{"formula": "amorphous InGaZnO4 (cooled at 270 K/ps)", "case": "O atom (neighbours Ga at 1.83 Å (which has 4 O), Ga at 1.86 Å (3 O), Zn at 1.97 Å (4 O); 3.02 Å from the defect) at an O vacancy (charge 0; the missing O was bonded to 1 In, 1 Ga and 1 Zn; nearest metals Zn at 1.3 Å, Ga at 2.0 Å, In at 2.4 Å, Ga at 3.2 Å and Ga at 3.5 Å), 1 eV broadening, energy scale calibrated to ZnO's measured peak", "xc": "LAK with a full core hole on r2SCAN geometries", "remark": "not checked against measurements; a learned potential made the glass", "O K-edge absorption intensity at the top of peak 1 of 2 (as a cross section) [Mb]": 0.95, "peak absorption cross section at the oxygen K edge (2nd peak out of 2) [Mb]": 1.07}